crystal	space group	system	method	result
Al2Cu (100)	I4/mcm	C16 structure, 18.0 Å slab, relaxed in the 1×1 cell, a cut that shares one atomic plane's atoms between the two sides, with Al outermost on both sides, on one of the slab's two faces, for the Al atom 0.78 Å below the outermost atom	DFT-r2SCAN	z − z_bulk (z along the outward surface normal) -0.02 Å; in-plane displacement from the bulk position 0.07 Å; Bader charge 0.69 e; minimum Al-Cu distance 2.554 Å
Pt	Fm-3m	kink in the close-packed A ledge with a square microfacet on the (111) surface plane, averaged over platinum atoms having 10 neighbors within a 3.32 Å radius, from high-index (659) without reconstruction, 9.7 Å between kinks, terraces of width 9.1 Å	DFT-PBEsol	displacement Δz from the ideal bulk site along the outward normal of the vicinal surface 0.17 Å; average change from bulk in the lengths of bonds to neighboring atoms 0.7 %; εd − EF (occupied states only) -2.84 eV